With r2SCAN+rVV10, we obtain for the reaction Al-N + H2 → Al-H + H-N of one molecule with one Al-N bond in Al₃O₃N in non-crystalline form (at one 1.97 Å bond picked as typical, with the attacked Al bonded to 3 O and 2 N, and the leaving N to 4 Al at angles of 88°, 98° and 124° to the bond) (remark: this method missed its lab check on reaction energies; a learned potential made the glass; other bonds change too; the search is unsure in glasses with a metal) a change in Gibbs free energy on reaction at 1 bar per gaseous species and 25 °C of 2.66 eV, a change in Gibbs free energy on reaction at 1 bar per gaseous species and 400 °C of 3.16 eV and a change in Gibbs free energy on reaction at 1 bar per gaseous species and 900 °C of 3.85 eV.
With rev-vdW-DF2 on r2SCAN+rVV10 geometries, we obtain for the reaction Se-Se + H2 → Se-H + H-Se of one molecule with one Se-Se bond in As₂Se₃ in non-crystalline form (at one 2.37 Å bond picked for a low product, with the attacked Se bonded to 1 Se and 1 As, and the leaving Se to 1 Se and 1 As at an angle of 97° to the bond) (remark: not checked against measurements; a learned potential made the glass) a relative energy ΔE of the reactant complex (free gas + empty glass = 0) of 0.22 eV.
With ωB97X-D3(BJ), we obtain for the transition state of the gas-phase protolysis Ru(CH3O)F4 + CH3OH → Ru(CH3O)2F3 + HF (doublet path) (remark: spin-contaminated) a breaking Ru–F bond length of 2.14 Å, a Mayer bond order of the scissile ruthenium–fluorine bond of 0.40, a breaking H–O bond length of 1.33 Å, a Mayer bond order of the scissile hydrogen–oxygen bond of 0.32, a r(Ru–O) for the bond being formed of 1.96 Å and a Mayer bond order of the incipient Ru···O bond of 0.72.
Calculations on a surface O atom (bonded to H and 3 La; 0.3 Å below the adsorbate-free surface's top heavy atom; one of 2 alike) beside reacted SiCl4 (split into Cl3Si (on O) and Cl (on La)) on hydroxylated h-La₂O₃(0001) with 10.0 OH nm⁻² (coverage 0.83 per nm²) with PBEsol ΔSCF on r2SCAN+rVV10 geometries (remark: its lab check passed, but had no case like this; one of several forms of this termination; the surface is metastable, as it has a lower form; the substrate's O line converged slowly; other products may be lower; a little less sure, as it converged slowly) yield an O 1s CLS relative to the substrate component of 1.90 eV.
Calculations on Ba on Hf's site next to S on O's site in monoclinic HfO2 (P21/c) (charge -2, on the O site with 3 Hf at 2.04 to 2.14 Å) with r2SCAN yield an average Bader charge of 3 O atoms 2.4 Å from the defect center of -1.32 e, a Q_Hf (Bader, single atom at r = 2.7 Å from the defect centre) of 2.52 e, a Q_Hf (Bader, single atom at r = 2.8 Å from the defect centre) of 2.52 e, an average Bader charge of 2 O atoms 2.9 Å from the defect center of -1.29 e, an average Bader charge of 2 O atoms 3.5 Å from the defect center of -1.35 e and a Q_O (Bader, single atom at r = 3.6 Å from the defect centre) of -1.33 e.
Calculations on dissolved Ru in RhSi (Pnma) (rich limits set by the pure elements or spontaneous vacancies, ignoring other compounds) with PBEsol on r2SCAN geometries (remark: not checked against measurements) yield an activation energy for interstitial diffusion at equilibrium under Rh-rich conditions, referenced to the most stable site of 4.00 eV and an activation energy for interstitial diffusion at equilibrium under Si-rich conditions, referenced to the most stable site of 5.77 eV.
With B2GP-PLYP-D3(BJ)//ωB97X-D3(BJ), we obtain for the gas-phase ion-pair formation e⁻ + ScH(NEtMe)2 → Sc(NEtMe)2⁺ (rearranged) + H⁻ + e⁻ (remark: not checked against measurements) a thermodynamic threshold (T = 0 K) of 7.38 eV.
With r2SCAN, we obtain for brittle cleavage parallel to the (010) crystallographic plane of titanium silicide (TiSi) (Pnma, #62) (FeB-type structure, axes b < c < a, cut between atomic planes 1.82 Å apart, with Ti and Si outermost on both sides) a traction at a rigid opening displacement of 0.15 Å of 17.1 GPa, a traction at a rigid opening displacement of 0.3 Å of 27.5 GPa, a traction at a rigid opening displacement of 0.45 Å of 32.6 GPa, a traction at a rigid opening displacement of 0.6 Å of 33.7 GPa, a traction at a rigid opening displacement of 0.8 Å of 30.5 GPa and a traction at a rigid opening displacement of 1.05 Å of 23.1 GPa.
With r2SCAN on r2SCAN+rVV10 geometries, we obtain for intact adsorbed NO on clean (100) surface of copper (coverage 0.99 per nm²) a work function of the adsorbate-covered surface of 4.90 eV.
With r2SCAN, we obtain for interstitial O near the orthorhombic HfO₂(100)/amorphous SiO₂ interface (4.8 Å into the amorphous SiO2 from interface 1, bonded to 2 Si at charge 0, bonded to 2 Si at charge -2) (remark: one site in one model; a metastable level in HSE06; the defect moves or rebonds away from this site; its depth differs with its charge; the same calculation in HSE06 missed its lab check) a trap energy above the o-HfO₂ valence band maximum, 0/-1 transition of 2.20 eV and a trap energy above the o-HfO₂ valence band maximum, -1/-2 transition of 1.76 eV.
With LAK on r2SCAN geometries, we obtain for an In atom (neighbours O at 2.08, 2.10, 2.12 and 2.15 Å; H at 1.98 Å; nearest metal Zn at 2.82 Å; 1.98 Å from the defect) at an O vacancy holding one H (charge +1; as H on metal; the missing O was bonded to 2 In, 1 Ga and 1 Zn; nearest metals In at 2.0 Å, In at 2.1 Å, Ga at 2.7 Å, Zn at 2.9 Å and Zn at 3.0 Å) in a-In–Ga–Zn–O with cation ratio In:Ga:Zn = 3:2:1 (remark: such values missed their lab check, which had only other elements; a learned potential made the glass) a ¹¹⁵In NMR quadrupolar coupling parameter C_Q of -150 MHz and an asymmetry ηQ of the quadrupole coupling tensor of 0.61.
With r2SCAN, we obtain for an O atom (bonded to 4 Ga at 1.87 to 2.23 Å) in amorphous Ga-Zn oxide (Ga:Zn = 5:1) (defect-free, quenched sample 8) (remark: such values missed their lab check; a learned potential made the glass) a ¹⁷O C_Q of 4.35 MHz and an asymmetry ηQ of the quadrupole coupling tensor of 0.51.
With PBEsol, we obtain for a single In adatom at an A step (with a square microfacet) of Pd(111) a shortest distance to an Pd atom at the bottom of the step of 2.68 Å, an atoms-in-molecules (Bader) charge at the step foot of 0.60 e and a Hirshfeld spin moment, absolute value, at the step's foot of 0.00 Bohr magnetons.
With r2SCAN+rVV10, we obtain for a freestanding (0001)-oriented film of wurtzite AlN (P63mc, 6 cation layers thick) (2×2 cell, with 1 × (Cl⁻ added on the positive face and H⁺ added on the negative face) per 33 Å² cell, faces named by its polarization as cut) (remark: not checked against measurements; the film left that phase as it relaxed, and what it became depends on the search) a layer-averaged bond length for cation layer 1 (layer 1 at the positive polar face) of 1.880 Å, a layer-averaged bond length for cation layer 2 (layer 1 at the positive polar face) of 1.874 Å, a layer-averaged bond length for cation layer 3 (layer 1 at the positive polar face) of 1.878 Å, a layer-averaged bond length for cation layer 4 (layer 1 at the positive polar face) of 1.877 Å, a layer-averaged bond length for cation layer 5 (layer 1 at the positive polar face) of 1.875 Å and a layer-averaged bond length for cation layer 6 (layer 1 at the positive polar face) of 1.855 Å.
Calculations on an In atom (bonded to 6 O at 2.03 to 2.36 Å; bonded to the added O; 0.9 Å into the amorphous In3GaZn2O8 from the interface) at interstitial O (charge -2; 0.7 Å into the amorphous HfO2 from the interface) in a stack of a-HfO₂/a-In₃GaZn₂O₈ stack with HSE06 ΔSCF (remark: atoms' shifts narrowly missed their lab check; one small model of the interface; includes a wider rearrangement of the stack) yield an In 3d BE shift vs. the same atom without the defect of -0.93 eV.
Calculations on an O atom (bonded to 3 In and 1 Zn; 3.36 Å from the defect) at an O vacancy (charge 0; the missing O was bonded to 2 In and 2 Zn; nearest metals In at 1.3 Å, Zn at 2.1 Å, In at 2.4 Å, Zn at 3.1 Å and Zn at 3.1 Å) in amorphous In-Ga-Zn oxide (In:Ga:Zn = 2:1:3) with r2SCAN (remark: not checked against measurements; a learned potential made the glass; with the core hole its sign may differ) yield an O 1s binding energy shift without final-state effects, relative to the O average in the defect-free film of -0.20 eV and a defect-induced initial-state shift in the O 1s binding energy of the same atom of -0.15 eV.